Calculated properties

Within HSE, a defect pair of interstitial H and Al replacing Ti in rutile (TiO2) (charge -1, spin 1/2, about C1 symmetry, nucleus: Ti with 6 O at 1.87 to 2.05 Å, 2.89 Å from the atom with the most spin) (remark: hardly checked against measurements for such a metal; the orbital term is left out, and may be large) is found to have an A_dip(⁴⁷Ti) (A∥ = A_iso + 2A_dip) of -0.89 MHz.

A defect pair of Ti replacing Mg and Ga replacing Mg in MgO (charge 0, spin 1/2, about C2v symmetry, nucleus: Ti with 6 O at 2.05 to 2.34 Å, part of the defect and with the most spin) was studied in r2SCAN on HSE06 geometries (remark: transition-metal guests' couplings missed their lab check; this charge is never the stable one; the orbital term is left out, and may be large; in a test radical the isotropic part was over 25% off the all-electron value), where its A_dip(⁴⁷Ti) (A∥ = A_iso + 2A_dip) equals 13.7 MHz.